Compound  Space group  Method  Result
ZnPd3  Pm-3m  r²SCAN  density of states at the Fermi level 1.00 per eV per atom
SnCs2Te3O12  R-3m  r²SCAN  EFG Vzz (Cs) -0.078 ×10²¹ V/m²; EFG asymmetry (Cs) 0.00; absolute value of the nuclear quadrupole coupling constant of cesium 0.0065 MHz; max. NQR freq. (Cs) 0.0014 MHz; EFG Vzz (Sn) -2.67 ×10²¹ V/m²; EFG asymmetry (Sn) 0.00
Bi2LaF11  Ibam  r²SCAN  average QTAIM atomic volume of La 17.8 Å3; average QTAIM atomic volume of Bi 14.0 Å3; average QTAIM atomic volume of F 15.8 Å3
RhY3Si2  Pnma  r²SCAN  volume per atom 22.6 Å³/atom
Ba3Cr2ZrO9  C2  r2SCAN+U shifted to the HSE06 gap  calculated absorption edge offset above Eg 0.26 eV; photon energy hν at the 10 per micron onset of direct absorption 2.61 eV; α at 589 nm (direct transitions only) 0.00 per μm; ideal PCE at 0.5 μm absorber thickness (direct transitions only) 12.3 %
Ag2Mg3Ca  P6_3/mmc  r²SCAN  ratio of absorption cross-section to particle volume for a small sphere suspended in water at wavelengths of 400 to 700 nm 16 μm²/μm³; ratio of absorption cross-section to particle volume for a small sphere suspended in water at wavelengths of 700 to 1350 nm 3.5 μm²/μm³
GaNi4Hf  F-43m  r²SCAN  volume per atom 12.6 Å³/atom
TaLaN2  Pnma  r²SCAN  Re εr at 633 nm wavelength 0.16; ε″(633 nm) 11